The (010) surface of Al3PtTi2 (No. 65) (12.0 Å film) was studied in LDA, where its density of states within about 0.2 eV of the Fermi energy equals 0.870 states/eV per atom. Al-site Pb (Pb_Al) in AlZn3Cu4Ca2 (No. 115) (1 in 4) was studied in vdW-DF-cx, where its density of states within about 0.4 eV of the Fermi energy equals 0.451 states/eV per atom. Within vdW-DF3-opt1, the (010) surface of SnCsFBr2 (No. 11) (8.7 Å film) (remark: doubtful: it includes the strain energy of another functional's geometry) is found to have a surface energy of 0.27 J/m². The (110) surface of Cu2AgLa8 (No. 12) (14.8 Å film) was studied in HSE06, where its density of states within about 0.2 eV of the Fermi energy equals 0.899 states/eV per atom. FeTa3 (No. 223) was studied in r²SCAN, where its V/N equals 16.1 Å³/atom. Within HSE06, Ni-site Fe (Fe_Ni) (site 1 of 2) in Ni3Se4O10Cl2 (No. 12) (11.1% Fe) (remark: not the ground state) is found to have a calculated max. energy gap near E_F of 3.303 eV, a calculated HOMO-LUMO gap of 3.303 eV, a total magnetization of the cell of 20 Bohr magnetons and a highest spin moment of any atom of 3.623 Bohr magnetons. S-site I (I_S) in Cu3BaS3 (No. 148) (1 in 12) was studied in optB88-vdW (remark: doubtful: it includes the strain energy of another functional's geometry), where its ΔE_sub equals -0.14 eV. Within r²SCAN, AlGa4InSc2As8 (No. 6) is found to have a V/N of 25.0 Å³/atom. Within MS0, a (110) film of Ga4Ca3Si2 (about 8 Å thick (on the ordered crystal's own axes), with Y for the outermost Ca) is found to have a calculated E_g of 0.00 eV. Within r²SCAN, Hf substituting for Ti (site 2 of 3) in Ti3TaAl2C2 (P3m1) (1 in 12) is found to have a ΔE_sub of 0.26 eV. Mg3CdHgSeTe4 (Cm) was studied in MACE-MPA-0+D3(BJ) (machine-learned potential), where its G_H equals 12.48 GPa, its Young's modulus (Voigt–Reuss–Hill average) equals 33.89 GPa, its highest Γ-point phonon frequency of the simulation cell equals 282.4 cm^-1, its mixing enthalpy with respect to Imm2 Cd4HgSeTe4 and Imm2 Mg4HgSeTe4 equals -0.310 meV atom⁻¹, its Poisson's ratio (Voigt–Reuss–Hill average) equals 0.357 and its polycrystalline P-wave velocity equals 3.369 km/s. Within r²SCAN, Ca substituting for Mg in MgMnSn (P4/nmm) (1 in 8) is found to have a ΔE_sub of -0.64 eV.